tetragonal Pd₁₂WMg₃ (P4/mmm)
functional: r²SCAN
density: 10.51 g/cm³
mean distance to the nearest neighbour: 2.741 Å
lattice constant a: 3.912 Å
lattice constant c: 15.84 Å
mean distance from the Pd site to its 12 nearest neighbours: 2.778 Å

triclinic VTaCuO₆ (P-1), P-1 ordered phase, 67% dissimilar pairs
functional: r²SCAN
remark: not the ground state
density: 6.234 g/cm³
mean distance to the nearest neighbour: 1.800 Å
lattice constant a: 5.153 Å
lattice constant b: 6.458 Å
lattice constant c: 7.150 Å

orthorhombic Hg₂PbSSe₂ (Cmc2₁)
functional: GGA-PBEsol
density: 7.251 g/cm³
mean distance to the nearest neighbour: 2.608 Å
lattice constant a: 12.85 Å
lattice constant b: 8.178 Å
lattice constant c: 6.959 Å
mean distance from the Pb site to its 4 nearest neighbours: 2.891 Å

CdMnSSe (Pmm2), spins alternating (010) planes
functional: GGA-PBEsol
density: 4.839 g/cm³
mean distance to the nearest neighbour: 2.465 Å